Relaxed structures from a DFT study of the etch step (*Ge)(*Si)(*SiCl)GeCl + Cl2(g) → (*Si)(*SiCl)GeCl2 + *GeCl (Cl2 breaking the Ge-Ge back bond) on Si0.5Ge0.5(100)-(2×1), with one Cl on each dimer atom

They can include metastable forms, forms that only their symmetry keeps from distorting, and reference structures, such as a clean host or a free molecule. Many lattices were held, and may come from another functional. Learned potentials proposed many of the starting structures, and made any amorphous part.

A slab (10 Cl, 28 Ge, 16 H and 28 Si atoms), relaxed in r2SCAN+rVV10 with the first 32 atoms held:
82
Lattice="11.0667 0 0 0 11.0667 0 0 0 27.5" pbc="T T F"
H 3.596 0.844 6.008
H 9.13 0.837 6.005
H 4.705 1.918 6.013
H 10.255 1.961 6.027
H 0.814 3.578 6.035
H 6.37 3.603 6.013
H 1.926 4.693 6.019
H 7.489 4.716 6.039
H 9.122 6.337 6.039
H 3.593 6.367 6
H 4.722 7.495 6.027
H 10.248 7.492 6.04
H 0.82 9.111 6.042
H 6.348 9.117 6.04
H 1.931 10.231 6.012
H 7.464 10.232 6.009
Ge 2.767 0 6.954
Ge 8.3 0 6.954
Si 0 2.767 6.954
Ge 5.533 2.767 6.954
Ge 2.767 5.533 6.954
Si 8.3 5.533 6.954
Si 0 8.3 6.954
Si 5.533 8.3 6.954
Si 1.383 1.383 8.337
Ge 6.917 1.383 8.337
Si 4.15 4.15 8.337
Ge 9.683 4.15 8.337
Si 1.383 6.917 8.337
Si 6.917 6.917 8.337
Ge 4.15 9.683 8.337
Ge 9.683 9.683 8.337
Si 2.738 2.765 9.634
Si 0.031 5.543 9.679
Ge 5.524 5.556 9.718
Ge 2.753 8.29 9.747
Si 8.262 8.295 9.73
Si 5.544 11.038 9.716
Ge 0.008 0.035 9.771
Ge 8.336 2.744 9.779
Ge 4.12 1.367 11.003
Si 1.325 4.076 10.982
Si 6.956 4.201 11.032
Ge 9.729 6.936 11.077
Si 1.438 9.729 11.102
Si 9.703 1.38 11.219
Ge 4.14 6.93 11.237
Ge 6.837 9.639 11.207
Ge 5.585 2.776 12.311
Ge 2.719 5.331 12.427
Si 8.254 5.586 12.378
Si 2.754 0.03 12.458
Si 0.002 2.828 12.491
Ge 0.133 8.349 12.523
Ge 8.338 11.011 12.613
Si 5.423 8.332 12.761
Si 1.43 1.474 13.781
Ge 4.258 4.093 13.848
Ge 9.589 4.214 13.833
Ge 6.836 1.41 13.871
Ge 1.321 6.621 13.91
Si 6.964 6.893 13.875
Si 9.799 9.649 13.962
Si 3.953 9.817 14.065
Ge 3.3 2.273 15.137
Ge 7.701 3.321 15.125
Si 6.031 5.114 15.081
Ge 8.84 7.771 15.149
Si 0.222 11.056 15.09
Si 5.06 0.501 15.16
Si 10.497 5.935 15.206
Cl 3.119 6.872 15.239
Ge 2.086 9.749 15.822
Cl 10.416 0.869 16.712
Cl 0.854 8.27 16.911
Cl 6.009 11.05 16.902
Cl 5.593 5.596 17.02
Cl 2.711 3.079 17.058
Cl 10.842 5.185 17.066
Cl 8.269 8.226 17.187
Cl 8 3.018 17.251
Cl 2.847 10.738 17.589
